compound; symmetry; theory; result
LuAl3C3; Pbca; r2SCAN+rVV10; "density 5.75 g/cm³; energy above competing phases -88 meV/atom; cohesive energy 6.05 eV/atom"
Cu2HgSiTe2Se2; Fmm2; r2SCAN+rVV10; "density 6.41 g/cm³; energy above competing phases 36 meV/atom; cohesive energy 3.23 eV/atom"
Y2W2O7; C2/m; r2SCAN+U; "density 7.98 g/cm³; energy above competing phases 52 meV/atom"
In2SiTe6; C2/c; r2SCAN+rVV10; "density 5.04 g/cm³; energy above competing phases 121 meV/atom; cohesive energy 2.96 eV/atom"